formula & case & functional & remark & result \\
\hline
protonolysis reaction Zn(C2H5)2 + (CH3)2NNH2 → Zn(CH3N(CH3)NH)(C2H5) + C2H6 in the gas phase & - & ωB97X-D3(BJ) & - & Zn–C bond distance (reacting bond, first reactant) 1.96 Å; Zn-C Mayer BO (reacting bond, reactant 1) 0.97; q$_{Hirshfeld}$(Zn) in the first reactant 0.48 e; separation between the H and N atoms of the second reactant's reacting bond 1.01 Å; BO_Mayer(H–N) of the reacting bond in reactant 2 0.99 \\
Zn(C$_2$H$_5$)$_2$ + HCl → Zn(C$_2$H$_5$)Cl + C$_2$H$_6$ protolysis transition state in the gas phase & singlet path & ωB97X-D3(BJ) & - & Zn-C distance (breaking bond) 2.07 Å; bond order (Mayer) of the Zn–C bond undergoing cleavage 0.69; H-Cl distance (breaking bond) 1.49 Å; bond order (Mayer) of the H–Cl bond undergoing cleavage 0.56; length of the forming Zn–Cl bond 2.60 Å; Zn–Cl Mayer bond order (forming bond) 0.33 \\
gaseous ZnEt(NHtBu)⁺ & doublet, cation of: (tert-butylamido)(ethyl)zinc & ωB97X-D3(BJ) & - & centre-to-ligand Zn–C distance 1.927 Å; Zn–N distance 1.955 Å; angle C-Zn-N 178 degrees \\
gaseous ZnMe(SMe)⁻ & doublet, anion of: (methanethiolato)(methyl)zinc & ωB97X-D3(BJ) & the ion is at best metastable & centre-to-ligand Zn–C distance 2.038 Å; Zn–S distance 2.314 Å; angle C-Zn-S 118 degrees \\
gaseous ZnMe2(PH3) & - & PBE0-D3(BJ) & - & d(Zn-C), centre to ligand 1.938 Å; d(Zn-P), centre to ligand 3.104 Å; IAO atomic charge at the Zn center 1.19 e; Q$_{Bader}$ of the central Zn 0.82 e \\
the gas-phase ligand exchange Zn(C2H5)2 + AlI3 → Zn(C2H5)I + Al(C2H5)I2 & - & ωB97X-D3(BJ) & - & Zn–C bond distance (reacting bond, first reactant) 1.96 Å; Zn-C Mayer BO (reacting bond, reactant 1) 0.97; q$_{Hirshfeld}$(Zn) in the first reactant 0.48 e; separation between the Al and I atoms of the second reactant's reacting bond 2.43 Å; BO_Mayer(Al–I) of the reacting bond in reactant 2 1.29; Hirshfeld charge of the aluminum atom in the second reactant 0.35 e \\
gaseous Zn(CF3)Cl & - & PBE0-D3(BJ) & - & d(Zn-C), centre to ligand 1.965 Å; d(Zn-Cl), centre to ligand 2.070 Å; IAO atomic charge at the Zn center 1.24 e; Q$_{Bader}$ of the central Zn 1.00 e \\
gaseous ZnEt2(NHMe2) & - & PBE0-D3(BJ) & - & d(Zn-C), centre to ligand 1.966 Å; d(Zn-N), centre to ligand 2.324 Å; IAO atomic charge at the Zn center 1.21 e; Q$_{Bader}$ of the central Zn 0.84 e \\
gaseous ZnEtBr & name: bromo(ethyl)zinc & ωB97X-D3(BJ) & - & centre-to-ligand Zn–C distance 1.940 Å; Zn–Br distance 2.244 Å; angle Br-Zn-C 180 degrees \\
gaseous ZnMe(SiMe3)⁺ & doublet, cation of: methyl(trimethylsilyl)zinc & ωB97X-D3(BJ) & - & centre-to-ligand Zn–C distance 1.973 Å; Zn–Si distance 2.581 Å; angle C-Zn-Si 180 degrees \\
gaseous ZnMe(OiPr)⁺ & doublet, cation of: isopropoxo(methyl)zinc & ωB97X-D3(BJ) & - & centre-to-ligand Zn–C distance 1.913 Å; Zn–O distance 1.929 Å; angle C-Zn-O 178 degrees \\
gaseous ZnEt(NEtMe) & name: ethyl(ethylmethylamido)zinc & ωB97X-D3(BJ) & - & centre-to-ligand Zn–C distance 1.941 Å; Zn–N distance 1.821 Å; angle C-Zn-N 179 degrees \\